With r²SCAN, we obtain for Hf5 Sc1 Si4 in #83 an elastic modulus c11 of 292 GPa, an elastic modulus c12 of 57.9 GPa, an elastic modulus c13 of 90.4 GPa, an elastic modulus c33 of 209 GPa, an elastic modulus c44 of 120 GPa and an elastic modulus c66 of 90.7 GPa.
Calculations on Ag4 Ge2 Sr1 in #65 with r²SCAN yield an elastic modulus c11 of 118 GPa, an elastic modulus c12 of 65.4 GPa, an elastic modulus c13 of 30.8 GPa, an elastic modulus c22 of 108 GPa, an elastic modulus c23 of 65.5 GPa and an elastic modulus c33 of 117 GPa.
Calculations on Ru4 Si12 Y3 in #64 with r²SCAN yield an elastic modulus c11 of 314 GPa, an elastic modulus c12 of 87.5 GPa, an elastic modulus c13 of 87.2 GPa, an elastic modulus c22 of 307 GPa, an elastic modulus c23 of 64.1 GPa and an elastic modulus c33 of 308 GPa.
Calculations on NaC6O2Br4 in P21/c with r2SCAN+rVV10 yield an elastic modulus c46 of -0.3 GPa.
Calculations on C6H16Cl2P2Sn in P-1 with r2SCAN+rVV10 yield an elastic modulus c45 of 1.5 GPa, an elastic modulus c46 of 1.6 GPa and an elastic modulus c56 of 0.2 GPa.
With r2SCAN+U, we obtain for graftonite-type manganese(II) orthophosphate an elastic modulus c46 of 3.7 GPa.
With r²SCAN, we obtain for Al8 Cr4 Sm1 in #139 an elastic modulus c11 of 232 GPa, an elastic modulus c12 of 28.9 GPa, an elastic modulus c13 of 41.4 GPa, an elastic modulus c33 of 187 GPa, an elastic modulus c44 of 88.4 GPa and an elastic modulus c66 of 73.7 GPa.
With r²SCAN, we obtain for P1 Ru5 V2 in #55 an elastic modulus c11 of 479 GPa, an elastic modulus c12 of 170 GPa, an elastic modulus c13 of 222 GPa, an elastic modulus c22 of 499 GPa, an elastic modulus c23 of 219 GPa and an elastic modulus c33 of 421 GPa.